First-principles data

We ran DFT-LDA on aluminum orthoarsenate (space group No. 141) (remark: doubtful: it includes the strain energy of another functional's geometry) and found that its formation energy is -2.2 eV per atom. In experiments on AlAsO4 (P3121), the formation enthalpy is -1431.1 kJ/mol (298.15 K).
We ran r2SCAN+SOC on SrZrAu₂Zn₂ (space group No. 164) and found that its average DOS within approximately ±0.2 eV of the Fermi level is 0.601 states/eV per atom.
We ran optB88-vdW on Ge₇C (space group No. 6) and found that its formation energy is 0.3 eV per atom.
We ran r²SCAN on BaMgAg₂Zn (space group No. 44) and found that its average DOS within approximately ±0.2 eV of the Fermi level is 0.438 states/eV per atom.
We ran r2SCAN+D3(BJ)-ATM on Sr₃Ti₂HfO₉ (space group No. 164) and found that its volume per atom is 12 Å3/atom.
When Sr₃Si₅ (space group No. 189) is calculated with mBEEF, the average DOS within approximately ±0.2 eV of the Fermi level is 0.294 states/eV per atom.
When AgZnGaS₃ (space group No. 8) is calculated with r²SCAN, the computed electronic band gap is 1.3 eV.
We ran r²SCAN on Co3RhAs4 (space group Pm) and found that its volume per atom is 14 Å3/atom.
When Mg₂GeSiP₄ (space group No. 82) is calculated with PET-OMat-S (machine-learned potential), the lowest optical phonon frequency at Γ (imaginary shown as negative) is 113.9 cm-1.
We ran r²SCAN on Zr₆Ga₂FeN₃ (space group No. 12) and found that its lowest optical phonon frequency at Γ (imaginary shown as negative) is 69.09 cm-1.
We ran PET-OMAD-S (machine-learned potential) on ScBa₂TaO₆ (space group No. 38) (remark: doubtful) and found that its isotropic shear modulus μ (Hill approximation) is 95.20 GPa, its Hill-averaged Young's modulus is 235.7 GPa, its VRH Poisson's ratio is 0.238, its vL (polycrystal) is 6.213 km s⁻¹, its S-wave velocity of the polycrystalline material is 3.643 km s⁻¹ and its elastic Debye temperature θD is 501.2 K.
We ran HSE on AlBNAs (space group R3m) (-3% biaxial strain in the (11-20) plane, other dimensions held) and found that its computed minimum direct band gap is 1.679 eV.